Relaxed structures from a DFT study of a C vacancy near the interface of SiO2 on 4H-SiC(1-100)

They can include metastable forms and reference structures, such as a clean host or a free molecule. Learned potentials proposed many of the starting structures, and made any amorphous part.

A periodic cell (C79H4O69Si112, charge +1, net moment 1 μB), relaxed in r2SCAN:
264
Lattice="12.3112 0 0 0 10.0772 0 -0.1149 0.7693 25.09" pbc="T T T"
C 4.618 7.205 0.138
Si 7.643 5.198 0.196
Si 4.531 5.29 0.158
C 7.812 7.144 0.219
C 1.502 7.166 0.241
H 3.028 10.03 0.168
Si 10.762 5.126 0.344
Si 1.486 5.274 0.309
C 10.789 7.025 0.36
C 6.083 4.606 1.044
Si 6.174 7.79 1.044
Si 12.285 2.617 1.141
Si 6.079 2.726 1.125
Si 3.025 2.782 1.107
C 9.167 4.568 1.144
Si 3.068 7.758 1.124
C 6.169 9.672 1.121
Si 9.169 2.736 1.22
C 12.3 4.508 1.171
C 3.042 4.674 1.178
Si 0.004 7.729 1.201
C 3.046 9.628 1.19
C 12.241 9.602 1.221
Si 9.3 7.693 1.272
Si 4.593 0.214 2.02
Si 7.679 0.259 1.987
C 10.705 2.024 2.047
C 1.522 2.076 2.016
C 4.55 2.11 1.996
Si 1.515 0.189 2.056
C 7.623 2.133 2.054
Si 10.766 0.119 2.152
C 6.164 7.128 2.84
Si 3.055 5.247 2.943
Si 6.117 5.228 2.874
Si 9.194 5.193 2.938
C 3.067 7.135 2.912
Si 12.294 5.177 2.951
C -0.013 7.08 2.952
C 9.233 7.08 2.992
Si 1.519 2.7 3.81
Si 4.575 2.715 3.795
Si 7.651 2.714 3.835
Si 10.737 2.678 3.836
C 1.523 4.587 3.837
C 4.596 4.604 3.8
C 7.649 4.597 3.802
C 10.739 4.565 3.814
Si 1.531 7.735 3.831
Si 7.675 7.74 3.802
Si 4.615 7.752 3.78
C 1.514 9.626 3.824
C 4.61 9.642 3.789
C 7.716 9.635 3.76
Si 10.774 7.704 3.869
C 10.746 9.594 3.882
Si -0.005 0.178 4.737
Si 3.064 0.182 4.701
Si 6.145 0.193 4.674
Si 9.209 0.18 4.735
C 3.05 2.077 4.691
C 6.118 2.081 4.68
C 9.199 2.073 4.713
C 12.285 2.069 4.699
Si 1.516 5.218 5.618
Si 4.597 5.227 5.583
Si 7.665 5.23 5.589
Si 10.748 5.208 5.607
C 1.524 7.113 5.607
C 4.609 7.124 5.564
C 7.677 7.126 5.578
C 10.761 7.099 5.624
Si -0.029 2.7 6.486
Si 3.05 2.703 6.471
Si 6.131 2.703 6.46
Si 9.213 2.703 6.497
C 3.062 4.592 6.49
C 6.128 4.592 6.46
C 9.209 4.591 6.48
C 12.279 4.587 6.497
Si -0.016 7.732 6.514
Si 3.071 7.738 6.484
Si 6.143 7.746 6.469
Si 9.216 7.738 6.495
C -0.021 9.622 6.5
C 3.059 9.627 6.473
C 6.152 9.633 6.45
C 9.218 9.627 6.495
C 4.596 2.076 7.321
Si 4.604 10.259 7.345
C 1.504 2.075 7.353
C 7.669 2.077 7.351
C 10.755 2.084 7.392
Si 1.52 10.258 7.38
Si 7.679 10.261 7.371
Si 10.757 10.262 7.398
Si 6.129 5.224 8.236
C 6.153 7.117 8.236
Si 3.062 5.22 8.284
Si 9.215 5.226 8.268
Si 12.271 5.22 8.288
C -0.028 7.113 8.291
C 3.071 7.115 8.266
C 9.218 7.118 8.266
Si 1.494 2.695 9.131
Si 4.601 2.703 9.082
Si 7.67 2.706 9.127
C 1.498 4.585 9.149
C 7.662 4.593 9.097
Si 4.631 7.73 9.143
C 4.609 9.614 9.111
C 7.687 9.632 9.139
Si 10.758 2.711 9.191
C 4.616 4.592 9.165
C 10.735 4.602 9.21
Si 1.524 7.74 9.159
Si 7.682 7.747 9.154
Si 10.738 7.745 9.189
C 1.511 9.626 9.153
C 10.762 9.634 9.172
C 3.06 2.045 9.911
C 6.116 2.069 9.958
C 9.203 2.078 10.021
Si 3.071 10.225 10.008
Si 6.137 10.262 9.996
Si 9.223 10.271 10.049
C -0.008 2.096 10.107
Si -0.016 10.269 10.086
Si 7.653 5.234 10.849
Si 1.491 5.233 10.923
C 1.527 7.124 10.933
C 4.672 7.112 10.927
C 7.687 7.132 10.936
Si 4.655 5.218 10.985
Si 10.726 5.256 11.024
C 10.718 7.149 10.995
Si 3.044 2.697 11.614
Si 6.074 2.675 11.716
C 3.041 4.586 11.745
Si 9.216 2.684 11.799
C 9.128 4.56 11.776
Si 3.119 7.695 11.778
Si -0.022 7.763 11.813
Si 6.18 7.8 11.834
C 3.083 9.566 11.79
C 6.145 9.673 11.761
C 9.227 9.692 11.837
Si -0.008 2.753 11.933
C 6.213 4.549 11.858
C -0.038 4.648 11.93
Si 9.181 7.815 11.881
C -0.013 9.625 11.88
C 1.619 2.046 12.65
C 4.523 2.087 12.589
C 7.61 2.115 12.632
C 10.741 2.086 12.718
Si 1.575 10.219 12.688
Si 4.599 10.274 12.654
Si 7.654 10.327 12.676
Si 10.767 10.29 12.794
O 8.704 4.944 13.147
O 3.291 6.923 13.231
O 12.248 7.106 13.314
Si 7.161 4.448 13.528
Si 2.997 5.332 13.457
O 6.386 7.492 13.461
O 8.976 7.56 13.512
Si 0.086 5.508 13.621
H 10.671 2.476 13.743
O 2.132 2.518 13.95
O 7.313 2.834 13.885
Si 3.776 2.769 14.127
H 4.633 9.814 14.057
O 1.569 5.243 14.197
O 1.726 9.707 14.216
O 7.613 9.719 14.19
O 4.015 4.398 14.324
Si 7.656 8.089 14.341
O 10.823 9.822 14.363
O 11.379 5.095 14.801
O 6.656 5.125 14.869
O 4.22 2.069 15.487
O 2.791 7.738 15.743
Si 1.759 8.996 15.665
O 7.645 7.817 15.936
Si 11.185 9.411 15.895
O 0.233 8.52 15.964
Si 11.331 4.694 16.368
Si 6.112 5.164 16.388
O 11.009 3.108 16.457
O 5.077 6.412 16.456
O 9.95 8.68 16.606
O 2.28 10.102 16.744
O 11.511 0.622 16.797
Si 3.987 7.527 16.831
Si 4.204 2.838 16.914
O 5.491 3.786 16.964
O 2.954 3.855 17.061
O 0.451 4.939 17.127
O 10.126 5.471 17.096
O 4.623 9.028 17.097
Si 8.5 8.363 17.243
O 7.422 5.276 17.281
Si 11.692 2.042 17.465
O 0.93 2.43 17.712
Si 3.585 10.155 17.717
Si 1.538 3.931 17.813
O 4.171 1.577 17.937
Si 8.8 5.552 18.02
O 7.774 9.656 17.963
O 3.253 7.103 18.22
O 8.67 7.16 18.355
O 11.023 2.148 18.929
O 8.9 4.393 19.173
O 3.178 9.601 19.189
O 1.832 4.34 19.35
Si 8.018 10.228 19.494
Si 3.33 8.023 19.552
O 9.589 9.806 19.627
O 7.897 1.81 19.793
O 4.811 7.788 20.153
Si 8.569 3.271 20.326
O 11.695 8.179 20.349
Si 11.285 2.18 20.524
O 2.087 7.618 20.48
O 7.012 9.344 20.475
Si 10.68 9.4 20.74
Si 1.217 4.346 20.839
O 0.215 3.089 21
O 0.385 5.734 21.025
O 11.535 0.667 21.063
O 9.914 2.81 21.115
Si 0.607 7.34 21.052
Si 6.104 8.099 21.06
O 6.933 6.711 21.254
O 7.796 4.204 21.459
O 2.445 4.159 21.922
O 9.703 9.028 21.972
Si 7.809 5.681 22.157
O 9.248 6.465 22.35
O 5.481 8.391 22.526
O 0.604 7.846 22.578
Si 9.394 7.925 23.068
O 2.888 8.986 23.124
Si 2.743 4.507 23.468
Si 1.359 8.766 23.641
Si 4.435 8.947 23.596
O 4.092 5.423 23.745
O 7.328 5.528 23.722
O 0.632 10.248 23.681
O 4.878 10.531 23.728
O 7.562 0.938 23.8
O 1.452 5.407 23.9
O 8.031 8.294 23.928
H 10.677 5.48 24.023
O 10.682 8.11 24.051
O 10.321 0.782 24.161
Si 6.086 1.149 24.526
Si 11.907 0.988 24.613
Si 8.886 1.361 24.625
O 2.854 3.26 24.551
O 5.928 2.759 24.735
O 12.157 2.607 24.755
O 9.024 2.97 24.752

A periodic cell (C79H4O69Si112, charge +1, net moment 1 μB), relaxed in r2SCAN:
264
Lattice="12.3112 0 0 0 10.0772 0 -0.1149 0.7693 25.09" pbc="T T T"
Si 7.628 5.16 0.182
Si 4.542 5.274 0.172
C 7.746 7.069 0.191
C 1.499 7.206 0.235
C 4.617 7.189 0.159
H 3.064 10.042 0.17
Si 1.498 5.314 0.306
Si 10.748 5.185 0.364
C 10.724 7.107 0.384
Si 6.122 2.68 1.129
Si 3.051 2.795 1.117
C 6.093 4.564 1.055
Si 3.068 7.77 1.13
Si 6.162 7.753 1.066
Si 0.02 2.694 1.152
Si 9.221 2.755 1.233
C 0 4.577 1.17
C 9.159 4.581 1.152
C 3.049 4.686 1.185
Si 12.291 7.785 1.185
C 3.065 9.641 1.193
C 6.197 9.634 1.179
C 12.245 9.664 1.175
Si 9.152 7.699 1.27
Si 1.521 0.218 2.048
Si 4.606 0.21 2.039
Si 10.743 0.271 2.039
C 1.549 2.109 2.028
C 4.578 2.103 2
C 7.69 2.05 2.047
Si 7.67 0.145 2.124
C 10.774 2.14 2.071
Si 6.121 5.208 2.882
Si 9.189 5.204 2.946
Si 3.058 5.258 2.95
C 3.063 7.147 2.917
C 6.161 7.11 2.861
C 12.293 7.122 2.939
Si -0.014 5.221 2.954
C 9.208 7.087 2.997
Si 1.53 2.723 3.82
Si 4.586 2.716 3.8
Si 7.676 2.694 3.835
C 1.522 4.61 3.842
C 4.596 4.603 3.807
C 7.652 4.579 3.805
C 10.744 4.604 3.825
Si 7.664 7.721 3.841
Si 10.757 7.742 3.837
Si 1.524 7.757 3.827
Si 4.61 7.751 3.792
C 1.509 9.647 3.814
C 4.606 9.642 3.808
C 10.714 9.639 3.791
Si 10.762 2.725 3.852
C 7.691 9.612 3.861
Si 3.056 0.193 4.706
Si 6.126 0.192 4.718
Si 9.218 0.192 4.744
Si 12.285 0.201 4.703
C -0.015 2.092 4.708
C 3.058 2.088 4.697
C 6.129 2.079 4.685
C 9.22 2.084 4.72
Si 1.514 5.236 5.623
Si 4.596 5.23 5.591
Si 7.665 5.221 5.6
Si 10.747 5.238 5.608
C 1.518 7.131 5.606
C 4.605 7.127 5.575
C 7.67 7.114 5.604
C 10.754 7.132 5.607
Si -0.026 2.716 6.493
Si 3.051 2.712 6.477
Si 6.134 2.707 6.467
Si 9.22 2.713 6.504
C 3.059 4.602 6.496
C 6.126 4.592 6.469
C 9.214 4.601 6.486
C 12.277 4.606 6.5
Si 3.064 7.747 6.489
Si 6.136 7.745 6.487
Si 9.214 7.748 6.5
Si -0.024 7.752 6.507
C 3.052 9.637 6.477
C 6.141 9.634 6.481
C 9.223 9.636 6.502
C 12.278 9.64 6.478
C 4.597 2.082 7.328
C 1.505 2.087 7.358
C 7.673 2.085 7.356
C 10.759 2.095 7.399
Si 1.51 10.27 7.373
Si 4.594 10.265 7.362
Si 7.68 10.269 7.379
Si 10.758 10.273 7.402
Si 6.127 5.227 8.245
C 6.148 7.12 8.25
Si 3.059 5.228 8.29
Si 9.214 5.234 8.274
Si 12.268 5.233 8.291
C -0.033 7.127 8.287
C 3.066 7.123 8.271
C 9.217 7.127 8.271
Si 1.493 2.704 9.137
Si 4.599 2.709 9.089
Si 7.67 2.712 9.133
C 7.661 4.6 9.103
C 4.602 9.62 9.123
C 7.687 9.638 9.147
Si 10.758 2.72 9.197
C 1.495 4.594 9.154
C 4.612 4.598 9.171
C 10.734 4.611 9.215
Si 1.518 7.749 9.16
Si 4.626 7.736 9.152
Si 7.68 7.753 9.16
Si 10.737 7.755 9.192
C 1.504 9.636 9.151
C 10.763 9.643 9.177
C 3.058 2.053 9.918
C 6.115 2.075 9.964
C 9.203 2.085 10.027
Si 3.064 10.232 10.013
Si 6.134 10.268 10.003
C -0.009 2.104 10.114
Si -0.018 10.277 10.092
Si 9.223 10.279 10.056
Si 1.488 5.24 10.928
Si 7.652 5.239 10.855
C 1.523 7.132 10.935
C 4.668 7.117 10.934
C 7.686 7.138 10.941
Si 4.652 5.224 10.992
Si 10.724 5.263 11.029
C 10.717 7.156 10.998
Si 3.041 2.704 11.621
Si 6.072 2.68 11.723
Si 9.215 2.69 11.805
C 3.038 4.592 11.752
C 9.127 4.566 11.782
Si 3.114 7.702 11.783
Si -0.025 7.769 11.818
Si 6.178 7.805 11.839
C 3.077 9.573 11.795
C 6.143 9.678 11.767
C 9.226 9.698 11.843
Si -0.01 2.76 11.938
C 6.211 4.553 11.863
C -0.04 4.655 11.935
Si 9.181 7.821 11.884
C -0.015 9.632 11.886
C 4.52 2.093 12.597
C 7.608 2.119 12.638
C 1.616 2.053 12.655
C 10.74 2.091 12.724
Si 1.572 10.225 12.696
Si 4.595 10.279 12.659
Si 7.653 10.331 12.683
Si 10.766 10.295 12.801
O 8.702 4.947 13.153
O 3.285 6.929 13.235
O 12.244 7.11 13.319
Si 7.159 4.452 13.533
Si 2.994 5.338 13.463
O 6.386 7.493 13.465
O 8.977 7.563 13.514
Si 0.084 5.512 13.626
H 10.67 2.483 13.75
O 7.311 2.838 13.891
O 2.127 2.526 13.955
Si 3.771 2.775 14.135
H 4.628 9.817 14.062
O 1.565 5.25 14.203
O 1.726 9.715 14.224
O 7.612 9.718 14.196
O 4.011 4.404 14.332
Si 7.657 8.088 14.344
O 10.824 9.826 14.37
O 11.378 5.092 14.805
O 6.653 5.127 14.874
O 4.205 2.073 15.497
O 2.795 7.737 15.74
Si 1.761 8.995 15.669
O 7.65 7.805 15.937
Si 11.189 9.406 15.899
O 0.236 8.514 15.963
Si 11.335 4.684 16.37
Si 6.112 5.159 16.395
O 11.022 3.095 16.456
O 5.077 6.407 16.466
O 9.955 8.669 16.607
O 11.518 0.611 16.809
Si 3.987 7.523 16.833
O 2.279 10.094 16.756
Si 4.202 2.835 16.927
O 5.493 3.778 16.967
O 2.961 3.861 17.094
O 0.453 4.934 17.13
O 10.127 5.453 17.1
O 4.624 9.022 17.103
Si 8.506 8.345 17.244
O 7.423 5.265 17.286
Si 11.703 2.034 17.471
O 0.94 2.427 17.719
Si 3.587 10.148 17.727
Si 1.536 3.932 17.831
O 4.172 1.57 17.945
Si 8.803 5.533 18.025
O 7.774 9.633 17.965
O 3.242 7.098 18.217
O 8.677 7.143 18.358
O 11.036 2.146 18.935
O 8.902 4.367 19.172
O 3.186 9.59 19.2
O 1.805 4.348 19.37
Si 8.022 10.199 19.496
Si 3.336 8.009 19.554
O 9.598 9.789 19.62
O 7.896 1.78 19.792
O 4.824 7.762 20.133
Si 8.573 3.24 20.321
O 11.695 8.154 20.364
Si 11.292 2.16 20.532
O 2.098 7.602 20.489
O 7.023 9.307 20.48
Si 10.679 9.379 20.742
Si 1.209 4.344 20.868
O 0.208 3.083 21.026
Si 6.12 8.046 21.045
O 9.913 2.776 21.117
O 0.394 5.739 21.086
Si 0.62 7.346 21.077
O 11.549 10.718 21.053
O 6.953 6.657 21.218
O 7.802 4.163 21.458
O 2.446 4.147 21.939
O 9.679 9.003 21.956
Si 7.815 5.641 22.153
O 9.246 6.441 22.361
O 5.503 8.283 22.521
O 0.634 7.92 22.584
Si 9.364 7.912 23.067
O 2.976 8.994 23.128
Si 2.755 4.513 23.479
Si 1.441 8.809 23.637
Si 4.519 8.909 23.605
O 7.325 5.465 23.712
O 0.825 10.337 23.678
O 5.092 10.455 23.723
O 4.109 5.42 23.753
O 10.55 0.89 23.894
O 1.474 5.432 23.905
O 7.982 8.245 23.908
H 10.678 5.562 24.039
O 7.793 0.878 24.065
O 10.63 8.162 24.067
Si 6.236 1.096 24.596
Si 12.056 1.07 24.557
Si 9.215 1.4 24.625
O 2.876 3.268 24.563
O 6.011 2.704 24.742
O -0.064 2.69 24.764
O 9.159 3.009 24.756

A periodic cell (C79H4O69Si112, charge +2), relaxed in r2SCAN:
264
Lattice="12.3112 0 0 0 10.0772 0 -0.1149 0.7693 25.09" pbc="T T T"
Si 4.566 5.297 0.145
C 4.658 7.22 0.129
H 3.078 10.048 0.127
Si 7.656 5.216 0.196
C 7.808 7.146 0.205
C 1.536 7.219 0.219
Si 10.79 5.201 0.325
Si 1.523 5.324 0.301
C 10.775 7.117 0.348
C 6.117 4.601 1.04
Si 6.205 7.796 1.041
C 6.321 9.681 1.045
Si 0.034 2.683 1.123
Si 6.146 2.71 1.08
Si 9.245 2.735 1.06
Si 3.072 2.805 1.107
C 9.198 4.583 1.092
Si 3.105 7.785 1.113
C 12.221 9.665 1.136
C 0.017 4.573 1.153
C 3.075 4.7 1.166
Si 0.02 7.79 1.162
C 3.098 9.659 1.154
Si 9.258 7.745 1.256
Si 1.539 0.227 2.018
Si 4.665 0.236 1.97
C 1.564 2.114 2.006
C 4.613 2.123 1.964
C 7.734 2.082 1.956
C 10.746 2.077 1.975
Si 7.739 0.198 2.082
Si 10.756 0.192 2.104
C 6.184 7.139 2.833
Si 0.007 5.22 2.936
Si 6.137 5.233 2.864
Si 9.216 5.209 2.902
Si 3.081 5.269 2.935
C 0.004 7.125 2.917
C 3.09 7.158 2.896
C 9.241 7.113 2.965
Si 1.547 2.726 3.802
Si 4.614 2.727 3.776
Si 7.71 2.712 3.782
Si 10.76 2.709 3.797
C 1.542 4.614 3.822
C 4.618 4.615 3.789
C 7.678 4.598 3.769
C 10.759 4.596 3.788
Si 7.686 7.739 3.817
Si 10.791 7.735 3.844
Si 1.548 7.76 3.811
Si 4.635 7.766 3.772
C 7.72 9.631 3.818
C 10.761 9.627 3.836
C 1.53 9.651 3.785
C 4.648 9.657 3.752
C 6.164 2.091 4.645
Si 0.008 0.199 4.711
Si 3.086 0.199 4.672
Si 6.158 0.202 4.688
Si 9.238 0.192 4.741
C -0.008 2.093 4.671
C 3.082 2.095 4.671
C 9.234 2.085 4.689
Si 1.53 5.236 5.61
Si 4.612 5.236 5.578
Si 7.683 5.226 5.578
Si 10.761 5.226 5.592
C 1.534 7.132 5.589
C 4.621 7.135 5.555
C 7.689 7.121 5.579
C 10.772 7.119 5.6
Si 6.156 2.71 6.443
C 6.144 4.597 6.45
Si -0.016 2.713 6.473
Si 3.069 2.713 6.461
Si 9.233 2.711 6.486
C -0.021 4.601 6.485
C 3.074 4.604 6.483
C 9.226 4.599 6.469
Si -0.006 7.747 6.503
Si 3.079 7.749 6.477
Si 6.152 7.75 6.47
Si 9.23 7.744 6.491
C -0.01 9.637 6.48
C 3.072 9.639 6.452
C 6.159 9.639 6.457
C 9.236 9.634 6.495
C 1.518 2.084 7.341
C 4.616 2.083 7.308
C 7.687 2.084 7.342
Si 4.612 10.265 7.345
C 10.771 2.091 7.385
Si 1.529 10.267 7.37
Si 7.693 10.268 7.374
Si 10.773 10.27 7.4
Si 6.136 5.226 8.235
C 6.156 7.12 8.236
Si -0.036 5.227 8.285
Si 3.066 5.225 8.285
Si 9.222 5.229 8.267
C -0.024 7.121 8.283
C 3.071 7.121 8.262
C 9.225 7.122 8.262
Si 1.501 2.697 9.128
Si 4.61 2.705 9.078
Si 7.677 2.707 9.126
C 7.668 4.595 9.098
Si 4.631 7.732 9.143
C 4.61 9.617 9.112
C 7.695 9.634 9.144
Si 10.765 2.712 9.19
C 1.5 4.588 9.152
C 4.62 4.594 9.165
C 10.74 4.604 9.21
Si 1.522 7.742 9.164
Si 7.687 7.748 9.154
Si 10.743 7.747 9.191
C 1.512 9.63 9.153
C 10.769 9.636 9.178
C 3.068 2.047 9.91
C 6.122 2.07 9.961
C 9.209 2.078 10.024
Si 3.072 10.226 10.012
Si 6.14 10.262 10
C -0.003 2.093 10.107
Si -0.016 10.265 10.101
Si 9.23 10.272 10.063
Si 1.484 5.231 10.934
Si 7.649 5.232 10.857
C 1.516 7.123 10.946
C 4.664 7.109 10.928
C 7.686 7.131 10.936
Si 4.651 5.216 10.992
Si 10.721 5.252 11.031
C 10.715 7.145 10.999
Si 3.044 2.695 11.618
Si 6.072 2.671 11.726
Si 9.212 2.68 11.804
C 3.036 4.583 11.756
C 9.12 4.557 11.788
Si -0.036 7.749 11.842
Si 3.112 7.69 11.788
Si 6.174 7.793 11.829
C 3.077 9.563 11.798
C 6.142 9.667 11.767
Si -0.011 2.748 11.931
C 6.21 4.546 11.873
C -0.049 4.641 11.947
Si 9.178 7.812 11.887
C -0.025 9.616 11.913
C 9.229 9.689 11.861
C 1.614 2.043 12.648
C 4.519 2.084 12.605
C 7.607 2.103 12.643
C 10.738 2.09 12.723
Si 1.57 10.218 12.697
Si 4.595 10.269 12.661
Si 7.648 10.315 12.692
Si 10.76 10.299 12.841
O 8.699 4.934 13.165
O 3.279 6.917 13.244
O 12.199 7.076 13.347
Si 2.979 5.325 13.47
O 6.375 7.459 13.455
O 8.97 7.549 13.52
Si 7.157 4.437 13.551
H 10.669 2.501 13.74
Si 0.057 5.476 13.658
O 7.313 2.821 13.896
O 2.116 2.518 13.95
Si 3.759 2.762 14.144
H 4.63 9.805 14.064
O 1.55 5.241 14.218
O 1.712 9.723 14.234
O 7.595 9.69 14.204
Si 7.637 8.058 14.339
O 3.99 4.391 14.354
O 10.803 9.916 14.452
O 11.37 5.009 14.863
O 6.671 5.073 14.929
O 4.169 2.052 15.514
Si 1.735 9.046 15.693
O 2.733 7.757 15.764
O 7.594 7.751 15.935
Si 11.101 9.45 15.987
O 0.202 8.655 16.057
Si 11.246 4.625 16.431
Si 6.061 5.125 16.423
O 5.049 6.395 16.447
O 10.828 3.063 16.627
O 9.908 8.554 16.587
Si 3.943 7.494 16.826
O 2.29 10.142 16.767
Si 4.125 2.773 16.961
O 5.347 3.8 17.01
O 11.195 0.58 17.077
O 4.602 8.975 17.129
O 2.784 3.649 17.189
O 0.359 4.821 17.209
O 10.051 5.423 17.171
Si 8.456 8.28 17.233
O 7.342 5.157 17.394
Si 11.42 2.017 17.703
Si 3.584 10.111 17.752
Si 1.382 3.79 17.946
O 4.211 1.511 17.981
O 0.669 2.326 17.977
O 7.758 9.6 17.956
Si 8.729 5.484 18.096
O 3.205 7.037 18.206
O 8.586 7.102 18.389
O 10.736 2.253 19.217
O 3.139 9.532 19.207
O 8.864 4.324 19.32
O 1.644 4.229 19.48
Si 3.298 7.948 19.539
Si 7.999 10.131 19.488
O 9.588 9.771 19.608
O 7.875 1.737 19.86
O 4.794 7.71 20.109
Si 8.441 3.188 20.419
O 11.663 8.095 20.368
O 2.071 7.517 20.481
O 7 9.262 20.465
Si 10.654 9.312 20.725
Si 11.18 2.09 20.767
Si 1.095 4.308 20.983
Si 6.079 8.007 21.02
Si 0.604 7.317 21.104
O 11.546 10.64 21.083
O 0.323 5.723 21.177
O 6.925 6.617 21.181
O -0.025 3.129 21.259
O 9.664 2.464 21.637
O 7.776 4.132 21.586
O 9.626 9.024 21.934
O 2.377 4.08 21.977
Si 7.774 5.68 22.187
O 9.204 6.478 22.388
O 5.483 8.258 22.495
O 0.644 7.955 22.578
Si 9.336 7.962 23.079
O 2.987 9.06 23.121
Si 9.235 1.958 23.422
O 7.793 1.208 23.527
Si 2.758 4.508 23.49
Si 1.455 8.845 23.631
Si 4.539 8.95 23.581
O 5.156 10.484 23.639
O 4.115 5.421 23.731
O 7.27 5.55 23.726
O 0.786 10.35 23.665
O 10.53 1.056 23.75
O 1.486 5.447 23.897
O 7.968 8.353 23.914
H 10.752 5.607 23.992
O 10.625 8.226 24.04
Si 6.344 1.185 24.413
Si 12.003 1.102 24.517
O 9.197 3.157 24.505
O 2.891 3.264 24.56
O -0.044 2.711 24.722
O 6.042 2.769 24.675
